Computed values

trigonal ordered WSe0.5Te1.5 (P-3m1) by rVV10 → conduction-band effective mass 0.54 m_e
Tl2Ga2Se3Te (P3m1), +2.4% uniaxial strain along [11-20], other dimensions held by PBE+D3(BJ) → strain energy Es 2.680 meV/atom, longitudinal stress in uniaxial tension (+) or compression (−) 1.342 GPa
LiAsO3 (R3m) by PBE+D3(BJ) → lowest optical-branch frequency at the BZ center (negative for an imaginary mode) -87.05 cm^-1
HgBiS2 (P3m1), on the lattice of InBiS2 by rev-vdW-DF2 → average nearest-neighbor distance 2.718 angstrom, Hg-site bond length averaged over the 3 nearest neighbours 2.758 angstrom
In2AlN3 (P-3m1) by DFT (PBE) → conduction-band effective mass 0.14 m_e
monoclinic Hf1 O6 Ru1 Sr2 (C2/m), biaxial ε∥ = +4.5%, (001) plane by MACE-MPA-0 (machine-learned potential) → strain energy Es 37.73 meV/atom, average in-plane stress (σxx + σyy)/2 (tensile > 0) 10.01 GPa
CdZnTe2 (Pmn21), -1% biaxial strain in the (001) plane by r2SCAN meta-GGA → strain energy Es 1.948 meV/atom, average in-plane stress (σxx + σyy)/2 (tensile > 0) -0.914 GPa
Ge3Sn2SiN8 (Pm), +1% uniaxial strain along [100] by PET-OMat-S (machine-learned potential) → cell volume per atom 13.8 Å3/atom
trigonal Hg1 S2 Te2 Zn3 (P3m1) by DFT (PBEsol) → cell volume per atom 24.9 Å3/atom
tetragonal Cr1 Nb1 O4 (I-4m2), biaxial ε∥ = +1%, (110) plane by SevenNet-l3i5 (machine-learned potential) → strain energy Es 1.252 meV/atom, average in-plane stress (σxx + σyy)/2 (tensile > 0) 1.612 GPa
monoclinic Al2 As2 In2 P1 Sb1 (Pm), biaxial ε∥ = +2%, (100) plane by PET-OMAD-S+D3(BJ) (machine-learned potential) → strain energy Es 4.810 meV/atom, average in-plane stress (σxx + σyy)/2 (tensile > 0) 1.486 GPa
η2-AlCu, biaxial ε∥ = +2.4%, (100) plane by AM05 → density of states within about 0.2 eV of the Fermi energy 0.221 states/eV per atom
β-SnF2 (P212121) by DFT (PBEsol) → lowest optical-branch frequency at the BZ center (negative for an imaginary mode) 44.14 cm^-1, mean clamped-ion dielectric constant 3.715, directionally averaged long-wavelength refractive index 1.927
orthorhombic Nb1 P1 S1 (Immm), +0.5% axial strain in the [100] direction by DFT (PBEsol) → longest P bond length in the first coordination shell 2.571 angstrom, average Poisson strain -0.124 %
YNdO3 (P3m1), at 8 GPa by DFT (PBE) → a-axis lattice constant 3.693 angstrom, cell parameter along the c axis 5.817 angstrom, D_calc 6.795 g/cm3, average nearest-neighbor distance 2.291 angstrom, smallest first-neighbour distance of yttrium 2.198 angstrom, longest Y bond length in the first coordination shell 2.250 angstrom
BaSr2Sn3O9 (P4/mmm) by mBJ → calculated energy band gap 2.56 eV